Formula & Space group & Method & Result \\
\hline
PbCa$_2$GeTe$_4$ & No. 8 & r2SCAN+rVV10 & shear modulus μ 21 GPa; Young's modulus 54 GPa \\
T′-La2PdO4 & I4/mmm & Meep, on r2SCAN & extinction ratio of the wire grid at 193 nm 38.6 dB; TM transmittance of the wire-grid polarizer at 193 nm 28 % \\